| formula | space group | case | theory | result |
|---|---|---|---|---|
| SrAu2Al | Pnma | (100) surface, ending in Au over SrAu | r2SCAN meta-GGA | outer atoms move out from slab middle (Au) -0.08 Å |
| Ge₃Ni₂Y₃(100) surface | Cmcm | top layer Ge3Ni2Y3, then Ge3Ni2Y3 | r2SCAN meta-GGA | surface energy 1.7 J/m² |
| Fe₂Hf₃Zr₂(201̄) surface | C2/m | top layer half a plane of Zr, then Hf | r2SCAN meta-GGA | surface energy 1.9 J/m² |
| AgS₆Ti₃(21̄1̄4) surface | P3̄1c | top layer 3 S, then AgTi₃ | r2SCAN meta-GGA | work function 5.3 eV |